Simulation summary

According to LDA on r2SCAN+rVV10 geometries, a freestanding (101)-oriented tetragonal HfO2 (P42/nmc) thin film with a thickness of 6 cation layers (indexed on a 3.6 × 3.6 × 5.2 Å cell, bare, doped with 1 La for Hf and 1 F for O per 45 Å² cell, dopants in the middle layers) (remark: not checked against measurements; the doped film is only metastable) has a solution energy (taking up hexagonal La2O3 and HF and giving off monoclinic HfO2 and H2O) of -0.788 eV per La and a magnitude of the change on doping in the vacuum-level step of 0.26 eV.